## B2CrMn5Mo2 (P4/mbm, no. 127)
DFT (r2SCAN) results
net magnetic moment μ: 0.07 μB/atom

## CrFeGa2Rh4 (P4/mmm, no. 123)
DFT (r2SCAN) results
net magnetic moment μ: 1.00 μB/atom

## AgCrTe4 (P2/m)
r²SCAN+rVV10 results
net magnetic moment μ: 0.00 μB/atom

## FeMnP2Zr (I-4m2, no. 119)
DFT (r2SCAN) results
net magnetic moment μ: 0.00 μB/atom

## MnPt14Ga (Amm2)
DFT (r2SCAN) results
net magnetic moment μ: 0.00 μB/atom

## CaCrF6 (Fm-3m, no. 225)
r²SCAN+U results
net magnetic moment μ: 0.25 μB/atom

## C11H10ClCuN3O2 (P-1, no. 2)
r²SCAN+rVV10 results
net magnetic moment μ: 0.04 μB/atom

## BaF8Fe2 (C2, no. 5)
r²SCAN+U results
net magnetic moment μ: 0.00 μB/atom

## CoTi2S4 (C2/m)
DFT (r2SCAN) results
net magnetic moment μ: 0.00 μB/atom

## Hf2MnZn6 (P-3m1)
DFT (r2SCAN) results
net magnetic moment μ: 0.00 μB/atom

## Fe3Ir12Mo (P4/mmm, no. 123)
DFT (r2SCAN) results
net magnetic moment μ: 0.00 μB/atom

## CoIr3Ti4 (I4/mmm, no. 139)
DFT (r2SCAN) results
net magnetic moment μ: 0.00 μB/atom

## Mn2NiRh9 (P4/mmm, no. 123)
DFT (r2SCAN) results
net magnetic moment μ: 0.22 μB/atom

## Ba3Mo2O9Sr (P-3m1, no. 164)
r²SCAN+U results
net magnetic moment μ: 0.00 μB/atom

## CrGeHf (Pnma, no. 62)
DFT (r2SCAN) results
net magnetic moment μ: 0.00 μB/atom

## CdNpO6Rh (P-31c, no. 163)
DFT (r2SCAN) results
net magnetic moment μ: 0.00 μB/atom

## Br4EuLa (C2/c, no. 15)
r²SCAN+rVV10 results
net magnetic moment μ: 1.17 μB/atom

## F7Rb3Zn (P4/mbm, no. 127)
DFT (r2SCAN) results
net magnetic moment μ: 0.18 μB/atom

## FrMn4O8 (C2/m, no. 12)
r²SCAN+U results
net magnetic moment μ: 0.08 μB/atom

## Cl6ReTl (C2/c, no. 15)
r²SCAN+rVV10 results
net magnetic moment μ: 0.25 μB/atom

## Ag2Na2PuTe4 (C2/m, no. 12)
r²SCAN+rVV10 results
net magnetic moment μ: 0.00 μB/atom

## Mn4SiV3 (R-3m, no. 166)
DFT (r2SCAN) results
net magnetic moment μ: 0.62 μB/atom

## CuY8 (P-62m, no. 189)
DFT (r2SCAN) results
net magnetic moment μ: 0.00 μB/atom

## Ba2NpO6Ru (Fm-3m, no. 225)
DFT (r2SCAN) results
net magnetic moment μ: 0.10 μB/atom

## BaScSb (I4/mmm)
r²SCAN+rVV10 results
net magnetic moment μ: 0.30 μB/atom

## CFeSc2Zn (P4/mmm, no. 123)
DFT (r2SCAN) results
net magnetic moment μ: 0.00 μB/atom

## FeNiTe3 (P-6c2, no. 188)
DFT (r2SCAN) results
net magnetic moment μ: 0.00 μB/atom

## Ag2BaF5 (C2/m, no. 12)
r²SCAN+rVV10 results
net magnetic moment μ: 0.00 μB/atom

## AgCl9Ni2Rb3 (P-3m1, no. 164)
r²SCAN+U results
net magnetic moment μ: 0.00 μB/atom

## AsCaCo2Ge (I4mm, no. 107)
DFT (r2SCAN) results
net magnetic moment μ: 0.00 μB/atom

## FrPuScSe5 (Cmcm, no. 63)
r²SCAN+rVV10 results
net magnetic moment μ: 0.00 μB/atom

## BaFeCoP2 (I-4m2)
DFT (r2SCAN) results
net magnetic moment μ: 0.00 μB/atom